First-principles data

Formula	Space group	System	Theory	Remark	Result
HfCl4 adsorbed on bare Ru(0001)	-	coverage 0.99 per nm², intact	rev-vdW-DF2	the same calculation in r2SCAN+rVV10 missed its lab check	E_ads (negative for stable adsorption) -2.47 eV
amorphous ternary oxide containing gallium and zinc in a mole ratio of 1 to 5	-	O atom (bonded to 1 Ga and 2 Zn; 2.78 Å from the defect) at interstitial H (charge -1; as H on metal; nearest metals Ga at 1.6 Å, Zn at 2.0 Å, Zn at 2.8 Å, Zn at 2.9 Å and Zn at 3.1 Å)	LAK on r²SCAN geometries	such values missed their lab check; a learned potential made the glass; usually not the lowest form at this charge; includes a lasting rearrangement of the glass; the sign means little, as η is near 1	¹⁷O quadrupole coupling constant (C_Q) -3.42 MHz
cubic Al	Fm-3m, no. 225	equitriaxial tensile stress state	r²SCAN	-	hydrostatic stress σ_h (tension positive) at 12% average linear strain 13.6 GPa; hydrostatic stress σ_h (tension positive) at 14% average linear strain 13.5 GPa; hydrostatic stress σ_h (tension positive) at 16% average linear strain 13.3 GPa
amorphous mixed oxide of indium, gallium and zinc in the atomic proportions 10:1:1	-	O atom (bonded to 4 In; 3.33 Å from the defect) at interstitial H (charge -1; as a hydroxyl; nearest metals Ga at 2.4 Å, In at 2.4 Å, Zn at 2.6 Å, In at 2.8 Å and In at 3.1 Å)	HSE06 on r²SCAN geometries	such values missed their lab check; a learned potential made the glass; metals trap two of the electrons, and in HSE06 such forms are almost never as stable as charge +1; includes a lasting rearrangement of the glass	¹⁷O quadrupole coupling constant (C_Q) 1.72 MHz